Simulation summary

We ran MACE-MPA-0 (machine-learned potential) on LiCoAl2 (space group Fm-3m) and found that its volume per atom is 12.4 A^3/atom.
When W2MoVS8 (space group Pmm2) (+2% uniaxial strain along [001]) is calculated with PBE+D3(BJ), the longest Mo–neighbour distance in the first coordination sphere is 2.401 angstrom and the mean ε_trans is -0.315 %.